According to rev-vdW-DF2, the band of the wag of NH2 bonded to Hf and N (mixed with the bend of OH bonded to Hf and Si; one mode per cell) at the reacting site after the step O-HfCl3* + N2H4 → O-HfCl2(NHNH2)* + HCl (earlier: HfCl4 binds at O-H and loses Cl as HCl) on α-cristobalite SiO2(101) slab bearing 4.9 single silanols (≡Si-OH) per square nanometer of surface (supercell cross-section 1.6 nm²) (remark: not checked against measurements; the product may have lower forms) has an IR intensity per cell with the field normal to the surface of 53 km/mol.

According to r2SCAN+rVV10, a Si atom (bonded to 3 H and N, and to O of the surface; one of 2 alike) of intact adsorbed trisilylamine on hydroxyl-terminated wurtzite ZnO(0001) with bridging OH at a surface density of 5.6 nm⁻² (at a coverage of 0.92/nm²) (remark: the slab has an unscreened polarization field; at best metastable, as a reacted form is lower; a bond of the surface opens) has a d_min(Si–H) of 1.50 angstrom, a largest bond length d(Si–H) of 1.62 angstrom, a r(Si-N) of 1.80 angstrom, a d(Si–O_surf) of 1.75 angstrom and a height along the surface normal, measured from the adsorbate-free slab's topmost heavy atom of 1.3 angstrom.

At the PBEsol on HSE06 geometries level, nitrogen replacing oxygen adjacent to phosphorus replacing silicon (NO–PSi) in ZrSiO4 [I41/amd] (charge -1, spin 1/2, about C1 symmetry, nucleus: Zr with 8 O at 2.20 to 2.32 Å, with the most spin) (remark: hardly checked against measurements for such a metal; this charge is never the stable one; much of the isotropic part may be the PAW potential's error; the isotropic part is numerically unsure by about 3 MHz; the orbital term is left out, and may be large; the isotropic part lacks core polarization) shows an isotropic component of the ⁹¹Zr hyperfine tensor of 84.8 MHz.

At the r2SCAN+rVV10 level, a CuScP2Se6 monolayer with the CuInP2S6 prototype structure (paraelectric reference structure, lattice constants of the ferroelectric phase) (remark: not checked against measurements) shows a relative energy with respect to the polar structure of 57.91 meV per 10-atom cell.

At the DD-PBE0 on r2SCAN geometries level, an extra Mg atom in amorphous WO3 (charge +2, Fermi level at mid-gap, mean over cells' lowest sites) (remark: not checked against measurements; a learned potential made the glass) shows a solution energy relative to an isolated Mg atom of -9.02 eV.

At the r2SCAN level, an In atom (bonded to 6 O at 2.12 to 2.24 Å) in amorphous In-Ga-Zn oxide (In:Ga:Zn = 1:3:6) (defect-free, quenched sample 5) (remark: such values missed their lab check, which had only other elements; a learned potential made the glass) shows a ¹¹⁵In quadrupolar coupling constant C_Q of -97 MHz and a ηQ of 0.06.

According to r2SCAN ΔSCF, a Ga atom (with a share of the trapped electrons; neighbours O at 1.86, 1.94, 1.98 and 2.26 Å; nearest metal Ga at 2.53 Å; 1.81 Å from the defect) at an O vacancy with one H 3.0 Å away (charge -1; as H on metal; the missing O was bonded to 3 Ga; the metals nearest to the vacant site are Ga at 1.5 Å, Ga at 1.8 Å, Ga at 2.3 Å, Ga at 3.2 Å and Ga at 3.5 Å) in amorphous Ga2O3 (a-Ga2O3) (remark: not checked against measurements; a learned potential made the glass; metals trap two of the electrons; without the cell's charged background, about 0.2 eV higher per unit of positive charge) has a Ga 2p core-level binding energy shift relative to the Ga average in the defect-free film of -0.29 eV.

At the r2SCAN+rVV10 level, one N2 molecule on free-standing monolayer 1H-MoS2 with a vacancy of one Mo and three of its S neighbours (cut from the upper face) (chemisorbed) (remark: the defect has reconstructed, with an atom moved to another site; one such state, which may not be the lowest) shows a max. atomic displacement (sheet) of 0.28 angstrom and a net spin magnetisation of 0.00 μB.